| crystal | case | functional | effective number of nearest neighbors of O | mean bond length at O sites [Å] |
|---|---|---|---|---|
| Al,Y-codoped polar orthorhombic (Pca2_1) HfO$_2$ with Al on 3.12% and Y on 3.12% of the cation sites and compensating vacancies on 1.56% of the O sites | stress-free, one quasi-random Hf30AlYO63 cell | r2SCAN+rVV10 | 3.3 | 2.119 |
| non-polar orthorhombic (Pbcn) HfO2 with Sr on 3.12% of the cation sites and Ta on 6.25% of the cation sites | stress-free, one quasi-random Hf29Ta2SrO64 cell | r2SCAN+rVV10 | 2.8 | 2.075 |
| Sc,V co-doped antipolar orthorhombic Pbca HfO$_2$ with 6.25% Sc and 6.25% V on the cation sites | stress-free, one quasi-random Hf28Sc2V2O64 cell | r2SCAN+rVV10 | 3.4 | 2.108 |
| polar orthorhombic (Pca21) Hf$_{0.5}$Zr$_{0.5}$O$_2$ with Ca on 6.25% of the cation sites and compensating vacancies on 3.12% of the O sites | clamped to the polar phase's (001) plane at +2% biaxial strain, in its own lowest orientation, one quasi-random Hf15Zr15Ca2O62 cell | r2SCAN+rVV10 | 3.3 | 2.142 |